scalar-relativistic r2SCAN gives a pair of neutral O and Ru atoms in vacuum (spin-polarized (unrestricted), lowest state found) a net number of unpaired electrons at 1 Å of 0.00, a net number of unpaired electrons at 1.1 Å of 0.00, a net number of unpaired electrons at 1.2 Å of 0.00, a net number of unpaired electrons at 1.3 Å of 2, a net number of unpaired electrons at 1.4 Å of 2 and a net number of unpaired electrons at 1.5 Å of 4.
r2SCAN+rVV10 gives the reaction N-H* + N-AlMeCl* → (N)2AlCl* + CH4 (later ligand exchange; following N-H* + AlMe2Cl → N-AlMeCl* + CH4; the grafted Al is bonded to one N and one NH2 of the surface) on AlN(10-10) passivated with NH2 on Al and H on N, one on each top-layer atom (slab model with a 0.93 nm² lateral cell) a TS distance between the H and C atoms that become bonded of 1.36 angstrom, a TS distance between the Al and N atoms that become bonded of 1.98 angstrom, a TS bond length of the N–H bond that is cleaved of 1.41 angstrom, a TS bond length of the Al–C bond that is cleaved of 2.28 angstrom and a lower limit of the transition-state imaginary frequency of 1279 cm-1.
optB88-vdW//rev-vdW-DF2 gives CH4(ads) on NbSi2(10-12) with Si termination (remark: the same calculation in rev-vdW-DF2 missed its lab check on binding energies) an adsorption free energy in the harmonic approximation at 200 °C and 10 Pa of 0.63 eV, an adsorption free energy in the harmonic approximation at 300 °C and 10 Pa of 0.78 eV and an adsorption free energy in the harmonic approximation at 400 °C and 10 Pa of 0.93 eV.
LAK on r2SCAN geometries predicts that an O atom (neighbours Ga at 1.86 Å (which has 4 O), Ga at 1.88 Å (4 O), Ga at 1.89 Å (3 O); 3.09 Å from the defect) at an O vacancy holding one H (charge 0; as H on metal; the missing O was bonded to 3 In and 1 Ga; nearest metals Zn at 1.7 Å, Ga at 1.8 Å, In at 2.5 Å, Zn at 2.9 Å and Zn at 3.5 Å) in amorphous In-Ga-Zn oxide (In:Ga:Zn = 3:1:2) (remark: a learned potential made the glass; this form is never the stable one in HSE06) has a s-orbital spin population in the atom's PAW sphere of 0.007 electrons and an α minus β p-electron population in the atom's PAW sphere of 0.047 electrons.
PBEsol predicts that Sn on Pt's site in Pt [Fm-3m] (remark: this method missed its lab check) has a ΔEf at a hydrostatic volume change ΔV/V0 = -1.5% of 106 meV, a ΔEf at a hydrostatic volume change ΔV/V0 = +1.5% of -104 meV, an E_f(ε) − E_f(0) for biaxial strain ε = -2% in the (111) plane of 127 meV, an E_f(ε) − E_f(0) for biaxial strain ε = +2% in the (111) plane of -87 meV, a formation energy change ΔE_form (uniaxial stress ∥ [100], -1% strain) of 12 meV and a formation energy change ΔE_form (uniaxial stress ∥ [100], +1% strain) of -13 meV.
PBEsol on r2SCAN geometries gives an extra Mo atom in borosilicate glass with four B to 15 Si (charge state q = 0, lowest-energy site per supercell, averaged over supercells) (remark: not checked against measurements; the glass is a bond-switching model) a solution energy with respect to elemental bulk Mo of 5.90 eV and an E_sol (ref. free Mo atom) of -1.21 eV.
B3LYP-D4/C-PCM with no outer waters gives aqueous [SeO(OH)2] (trigonal pyramidal, singlet) an internuclear distance between the most positively charged H and the O bonded to it of 0.977 angstrom, a zero-point energy of 77.9 kJ mol⁻¹ and a coordination number of Se of 3.
r2SCAN+rVV10 gives an O atom (in C6H19BHfN3O2; bonded to B and Hf; accepting an H bond from O) of the adsorbed product of the step B-O-H* + Hf(NMe2)4 → B-O-Hf(NMe2)3* + HNMe2 (earlier: BCl3 binds at O-H and loses Cl as HCl, then H2O replaces the grafted group's Cl with OH, releasing HCl (twice)) on (101) face of alpha-cristobalite SiO2 carrying 4.9 hydroxyls per square nanometre as single silanols (surface coverage 0.61 nm⁻²) (remark: the product may have lower forms) an interatomic distance between bonded O and B atoms of 1.35 angstrom, an interatomic distance between bonded O and Hf atoms of 2.06 angstrom, a H···A distance as acceptor A in O–H···A of 1.69 angstrom and a height above the topmost non-hydrogen atom of the adsorbate-free surface of 0.9 angstrom.
r2SCAN+rVV10 predicts that a regular Al-O bond near the interface of Al2O3 on GaN(0001) (1.6 Å into the amorphous Al2O3 from interface 1, the Ga face, (0001), of GaN against Al2O3, total charge 0, reaction: among the atoms of Al-O + HF, a step that breaks O-Al, Al-O and O-Al and forms Ga-O, O-Al, O-Al, O-Al, Al-O and Al-F) (remark: one path at one site in one model; a more direct path may be much lower; not checked against measurements) has a TS energy referenced to the separated reactants, neutral site and gas-phase HF of 1.03 eV.
r2SCAN gives Ni-doped Σ19 (116)[1-10] symmetric tilt grain boundary in bcc Mo (A = 0.61 nm² per solute) (remark: only its sign was checked against measurements) a Rice-Wang embrittlement energy per solute atom, signed negative for embrittlers and positive for cohesion enhancers, solute not redistributed after cleavage of 0.08 eV and a change in ideal work of separation per area, solute remaining where cleavage leaves it of 0.02 J m-2.
DD-r2SCAN gives the point defect Cu_Sn in rutile tin dioxide (ground-state configuration in each charge state) (remark: the spin is unsure; not checked against measurements) a donor level (0/1+) above Ev of 1.01 eV, a dε(+1/0)/dP, referenced to the VBM of -11 meV/GPa and a ∂(E_CBM − ε(+1/0))/∂P of 65 meV/GPa.
HSE06 + transition-state theory with r2SCAN prefactors predicts that amorphous indium zinc oxide (In:Zn = 5:1 in atomic ratio) with interstitial hydrogen (sample #4, 174 atoms) (remark: a learned potential made the glass; the activation energy is too high, to judge by measurements) has a log₁₀(D / cm² s⁻¹) in charge state +1 at 100 °C of -19.2, a log₁₀(D / cm² s⁻¹) in charge state +1 at 200 °C of -15.6, a log₁₀(D / cm² s⁻¹) in charge state +1 at 300 °C of -13.2 and a log₁₀(D / cm² s⁻¹) in charge state +1 at 400 °C of -11.4.